Computed values

Formula & Space group & Theory & Result \\
\hline
V2NiBeSi2 (vanadium nickel beryllium silicide) & P-4m2, tetragonal & r2SCAN+rVV10 & density 5.41 g/cm³; energy above competing phases -1 meV/atom; cohesive energy 5.26 eV/atom; states at Fermi level 0.16 per eV per atom \\
Ce2Rh3PtSi4 (cerium rhodium platinum silicide) & Ibam, orthorhombic & r²SCAN & energy of formation -1.11 eV/atom \\
NaTbSe2 (sodium terbium selenide) & R-3m, rhombohedral & r2SCAN+rVV10 & energy of formation -2.00 eV/atom \\
divanadium phosphide & P4/nmm, tetragonal & GGA-PBE & density 5.75 g/cm³; energy above competing phases 47 meV/atom; cohesive energy 5.51 eV/atom; states at Fermi level 0.92 per eV per atom \\